Formula & Symmetry & Functional & Bulk modulus K [GPa] \\
\hline
hafnium rhodium boride HfRh$_3$B & Pm-3m & DFT-PBEsol & 247 \\
copper beryllium gallium telluride CuBe$_2$GaTe$_4$ & I-4 & DFT-r2SCAN & 57 \\
barium titanium arsenide Ba$_4$TiAs$_4$ & P-43n & r2SCAN+rVV10 & 42 \\
cobalt niobium sulfide CoNb$_3$S$_6$ & P6$_3$22 & DFT-r2SCAN & 86 \\
Fe3Co6NiGa2 & P-3m1 & DFT-r2SCAN & 205 \\
V-In compound V$_7$In & I4/mmm & DFT-r2SCAN & 125 \\
DyGa & Cmcm & r2SCAN+rVV10 & 76 \\
La-Mg-Cu compound La$_3$MgCu$_3$ & Cmcm & DFT-r2SCAN & 50 \\